crystal	symmetry	system	method	lattice constant a [Å]	lattice constant c [Å]	density [g/cm³]	mean distance to the nearest neighbour [Å]	shortest distance from C to its first shell of neighbours [Å]	longest distance from C to its first shell of neighbours [Å]
WSiC2	P3m1, no. 156	ε_biax = +0.75% in the (0001) plane	GGA-PBEsol	3.113	5.567	8.387	1.937	1.888	2.097